Relaxed structures from a DFT study of the aqueous cleavage of the Si-Si bond of SiH2(SiH3)-SiH3 (a cluster model of silicon) by OH⁻; 4 further explicit waters

They can include metastable forms and fragments. Learned potentials proposed many of the starting structures.

The reactants' complex (17 H, 5 O and 3 Si atoms, charge -1, singlet), relaxed in B3LYP-D4 in a continuum of water:
25
pbc="F F F"
Si 0.069 0.087 -3.09
Si -1.398 -0.251 -1.289
Si -2.097 1.823 -0.442
O 0.839 -0.018 2.367
O 2.617 -1.234 -0.703
O 1.968 1.246 0.413
O -1.74 -0.148 2.787
O 1.293 -2.41 1.472
H 1.179 1 -2.715
H -0.688 0.715 -4.206
H 0.644 -1.192 -3.581
H -0.763 -1.065 -0.222
H -2.588 -0.997 -1.788
H -3.241 1.689 0.496
H -0.974 2.495 0.264
H -2.521 2.696 -1.57
H 1.291 0.14 3.209
H 2.413 -0.307 -0.444
H 2.17 -1.756 0.002
H 1.296 1.81 0.006
H 1.504 0.795 1.208
H -2.063 -0.798 2.148
H -0.74 -0.096 2.622
H 0.427 -2.741 1.191
H 1.104 -1.483 1.865

The products' complex (17 H, 5 O and 3 Si atoms, charge -1, singlet), relaxed in B3LYP-D4 in a continuum of water:
25
pbc="F F F"
Si -3.034 -0.377 -0.036
Si -1.55 1.371 0.525
Si 0.248 -1.187 -2.669
O -0.094 0.849 0.987
O 2.997 -1.127 0.147
O 2.104 1.498 -0.305
O 0.53 -1.669 1.403
O 0.974 1.599 3.297
H -4.392 0.152 -0.354
H -2.581 -1.154 -1.225
H -3.192 -1.352 1.081
H -1.486 2.278 -0.667
H -2.237 2.175 1.589
H 1.616 -1.266 -3.239
H -0.74 -1.53 -3.723
H -0.008 0.19 -2.188
H 1.23 1.285 0.149
H 2.788 -0.193 -0.08
H 2.179 -1.427 0.603
H 0.122 -2.147 -1.548
H 1.876 1.637 -1.235
H 0.024 -2.207 0.777
H 0.235 -0.721 1.232
H 1.827 1.99 3.057
H 0.564 1.332 2.423

An intermediate (17 H, 5 O and 3 Si atoms, charge -1, singlet), relaxed in B3LYP-D4 in a continuum of water:
25
pbc="F F F"
Si -0.85 2.915 0.173
Si -0.198 0.846 1.072
Si 1.609 0.845 2.572
O 1.767 -2.162 -0.23
O -2.407 -1.717 -1.531
O -0.708 0.144 -2.594
O -0.419 -3.678 -1.1
O 0.849 0.33 -0.448
H -0.169 3.375 -1.075
H -2.313 2.918 -0.134
H -0.646 3.993 1.187
H -0.982 -0.4 0.803
H -1.117 1.205 2.322
H 2.982 0.694 2.002
H 1.615 2.114 3.359
H 1.46 -0.255 3.573
H 1.45 -1.214 -0.293
H -1.13 -3.014 -1.241
H -2.588 -1.374 -0.642
H -0.19 -0.245 -3.314
H -1.829 -1.027 -1.946
H 1.952 -2.301 0.711
H 0.348 -3.153 -0.775
H -0.071 0.224 -1.823
H 1.585 0.936 -0.628

An intermediate (17 H, 5 O and 3 Si atoms, charge -1, singlet), relaxed in B3LYP-D4 in a continuum of water:
25
pbc="F F F"
Si -2.575 -0.094 1.159
Si -0.705 0.211 2.552
Si -0.422 2.285 -0.975
O 0.58 0.908 1.761
O 0.13 -1.077 -2.353
O 0.518 -2.669 -0.136
O 2.428 -0.89 0.712
O 2.662 -0.046 -1.944
H -2.241 -0.881 -0.055
H -3.603 -0.857 1.926
H -3.192 1.193 0.742
H -1.103 1.033 3.729
H -0.251 -1.109 3.068
H 0.56 2.79 -2.027
H -1.198 1.332 -1.887
H -1.411 3.442 -1.04
H 0.315 1.416 0.901
H -0.443 -0.323 -2.123
H 0.141 -1.651 -1.549
H 1.21 -2.082 0.266
H 2.598 -0.539 -0.193
H 1.837 -0.22 1.126
H -0.191 -2.717 0.523
H 2.597 0.919 -2.007
H 1.758 -0.374 -2.176
